Compound; Space group; System; Theory; Remark; Result
hydroxylated monoclinic ZrO2(-111) with 4.5 bridging OH nm⁻²; -; pyridine adsorbed, lateral cell area 1.33 nm², under 10 Pa of gas; transition-state theory on HSE06-D3(BJ)//r2SCAN+rVV10; "not checked against measurements; includes a rearrangement of the surface"; log10 of the equilibrium fractional coverage of the molecular (non-dissociated) precursor state at 250 °C, ignoring its reactions -0.7
gas-phase reaction Si(CH3)3(OCH3) + HOSiH2OSiH2OH → Si(CH3)3(OSiH2OSiH2OH) + CH3OH; -; "second reactant: a molecular model of a pair of neighbouring silanols; surface modeled: silica"; transition-state theory with Eckart tunneling on PW6B95-D3(BJ)//ωB97X-D3(BJ); "not checked against measurements; a proton relay through the neighboring OH wasn't searched, and can be far lower"; "log₁₀[k∞(100 °C)/(cm³ molec⁻¹ s⁻¹)] -29.7; log₁₀[k∞(200 °C)/(cm³ molec⁻¹ s⁻¹)] -27.0; log₁₀[k∞(300 °C)/(cm³ molec⁻¹ s⁻¹)] -25.2; log₁₀[k∞(400 °C)/(cm³ molec⁻¹ s⁻¹)] -23.9"
silicon-I; -; Sc interstitial, N↑ − N↓ equivalent to 2 μB at q = +1 and 3 μB at q = 0; r2SCAN meta-GGA; "the spin is unsure; such values missed their lab check"; "spectral width of the emission at T = 0 K (e⁻ capture, initial q = +1) 0.07 eV; spectral width of the emission at T = 0 K (h⁺ capture, initial q = 0) 0.09 eV"
solid Hf(C16H20)(BH4)2 (C16H20 has SMILES CC(C)(c1ccc[cH-]1)C(C)(C)c1ccc[cH-]1); -; molecular crystal, space group P-1, 2 formula units per primitive cell, hypothetical packing copied from the Zr analogue; rev-vdW-DF2; -; mass density 1.720 g/cm³
dissociation of adsorbed CH2N into CH2* and N* on Si-terminated NbSi2(10-12); -; -; rev-vdW-DF2; "this method missed its lab check; the surface itself rearranges"; ETS − EIS, with the adsorbed reactant as initial state 0.91 eV
gas-phase dissociative ionization e⁻ + SiMe3(NHMe) → SiMe3 + NHMe⁺ (rearranged) + 2 e⁻; -; -; ωB97M-V//ωB97X-D3(BJ); not checked against measurements; thermochemical onset at 0 K 10.36 eV
TiTaN2; I41/amd; Co on Ta's site, an ordered alloy; optB86b-vdW on r2SCAN geometries; not checked against measurements; heat of solution of cobalt (references: bulk Co and bulk Ta) 2.50 eV
LaRhIn2; Cmcm; DFT-r2SCAN optimised structure, a0 < c0 < b0; r2SCAN + spin-orbit coupling; -; "a-axis ρ₀λ figure of merit in the constant-mean-free-path approximation 22.2 ×10⁻¹⁶ Ω m²; resistivity–mean free path product for transport along b, constant-λ approximation 21.0 ×10⁻¹⁶ Ω m²; resistivity–mean free path product for transport along c, constant-λ approximation 18.0 ×10⁻¹⁶ Ω m²; resistivity × mean free path (constant MFP, based on direction-averaged conductivity) 20.2 ×10⁻¹⁶ Ω m²"
zinc blende GaN with Y on 41.7% of the cation sites; -; stress-free, one quasi-random Ga28Y20N48 cell; DFT (PBEsol); not checked against measurements; total energy difference with respect to the wurtzite phase 78.4 meV per formula unit
gaseous chlorodimethylaluminium dimer ([AlMe2Cl]2); -; "Cl atom (bonded to 2 Al; one of 2 alike), free molecule"; r2SCAN+rVV10; -; Cl–Al bond length 2.31 angstrom
amorphous form of InGaZnO4; -; "O atom (bonded to 1 In, 1 Ga and 1 Zn; to 2 In, 1 Ga and 1 Zn without the defect; 3.32 Å from the defect) at interstitial H (charge -1; as a hydroxyl; nearest metals Zn at 2.4 Å, Ga at 2.5 Å, Ga at 2.5 Å, In at 2.7 Å and Zn at 3.2 Å)"; LAK on r2SCAN geometries; "such values missed their lab check; a learned potential made the glass; metals trap two of the electrons, and in HSE06 such forms are almost never as stable as charge +1; includes a lasting rearrangement of the glass"; ¹⁷O C_Q 5.30 MHz
amorphous In-Ga-O with In:Ga = 1:1; -; "Ga atom (bonded to 4 O; 2.21 Å from the defect) at interstitial H (charge -1; as H on metal; nearest metals Ga at 1.7 Å, Ga at 2.2 Å, In at 2.3 Å, In at 2.9 Å and Ga at 3.1 Å)"; LAK on r2SCAN geometries; "such values missed their lab check; a learned potential made the glass; usually not the lowest form at this charge; includes a lasting rearrangement of the glass"; ⁷¹Ga QCC (C_Q) 24.7 MHz
amorphous HfO2 with 6.7 OH/nm²; -; reaction O-H* + MoCl5 → O-MoCl4* + HCl, lateral cell area 1.19 nm², under 10 Pa of gas; transition-state theory on ωB97M-V//r2SCAN+rVV10; "r2SCAN+rVV10 missed its lab check on sticking probabilities; includes a rearrangement of the surface; one patch of a glass that a learned potential made; other bonds change too; the saddle may be that of another motion; with estimated vibrations"; "log10 of the net rate per site in s⁻¹ at 150 °C, for this reaction in the absence of competing ones 2.1; log10 of the net rate per site in s⁻¹ at 250 °C, for this reaction in the absence of competing ones 3.8; log10 of the net rate per site in s⁻¹ at 350 °C, for this reaction in the absence of competing ones 4.1; log10 of the net rate per site in s⁻¹ at 450 °C, for this reaction in the absence of competing ones 4.1"
dissociation of adsorbed SiHCl into SiH* and Cl* on Si-terminated Mo5Si3(110); -; -; harmonic transition-state theory on RPBE//rev-vdW-DF2; -; "200 °C forward rate constant, log10(k/s⁻¹) 2.4; 300 °C forward rate constant, log10(k/s⁻¹) 4.2; 400 °C forward rate constant, log10(k/s⁻¹) 5.4; log10 of the backward rate constant in site⁻¹ s⁻¹ at 300 °C and unit coverages 3.0"
H2PO4⁻-assisted hydrolysis of the Si–N bond in Si(NHSiH3)3-NH2 (a silicon nitride cluster model) in aqueous solution; -; plus 3 explicit H2O, etchant conc. 1 M, proceeding associatively; PBE0-D3(BJ)/SMD//B3LYP-D4; "this method missed its lab check; ωB97M-V's Si-N barriers are far below those from measured etch rates"; "Δ‡G at 25 °C (greatest increase from the reactants or any preceding local minimum, counting those off the path) 49.7 kJ mol⁻¹; base-10 logarithm of the per-bond Eyring rate in s⁻¹ at 25 °C and an etchant concentration of 1 mol L⁻¹ 4.1"
cassiterite (tin dioxide); -; La atom occupying a Sn lattice site; HSE06 hybrid DFT; "less sure for a partly filled d or f shell; a lower state may be missing; the carriers may be the host's own; a charge may not be stable; the host's gap may be too narrow; not checked against measurements"; "ε(0/+) − Ev 0.35 eV; Ec − ε(0/+) 2.51 eV"